Simulation summary

Q: What does GGA-PBEsol give for the (100) face of HgSn$_{2}$S$_{3}$ (I4/mmm, No. 139) (film 5.9 angstroms in thickness)?
A: The γ$_{surf}$ is 0.50 J/m².

Task: estimate the SevenNet-l3i5 (machine-learned potential) result for a W$_{Al}$ center (site 3 of 3) in Al$_{5}$Mo (P6$_{3}$22, No. 182) (substitution level 1/30).
Answer: ΔE$_{sub}$ 0.28 eV

Task: estimate the r²SCAN result for a Ge$_{As}$ center in AsOF (Cc, No. 9) (substitution level 1/12).
Answer: net spin magnetization integrated over the cell 1 Bohr magnetons

Task: estimate the GGA-PBEsol result for Cu$_{2}$GeS$_{2}$Te (Imm2, No. 44).
Answer: formation energy per atom -0.25 eV/atom

Q: What does r²SCAN give for Al$_{3}$GdLa$_{2}$F$_{18}$ (Immm, No. 71)?
A: The theoretical band gap is 6.41 eV.

Task: estimate the GGA-PBEsol result for a Cd$_{Zn}$ center in Zn$_{2}$LaBaSi$_{2}$ (P$\bar{3}$m1, No. 164) (substitution level 1/8).
Answer: ΔE$_{sub}$ 0.35 eV

Q: What does r²SCAN give for ReSrSi (P4/nmm, No. 129)?
A: The cell parameter a is 4.017 Å, the lattice parameter c is 9.086 Å, the density is 6.840 g cm⁻³, the mean distance to the closest neighbouring atom is 2.704 Å and the average distance d$_{avg}$ from Re to the 4 nearest atoms is 2.467 Å.

Task: estimate the GGA-PBEsol result for Ag2InGa2Sn3 (C222).
Answer: formation energy per atom 0.05 eV/atom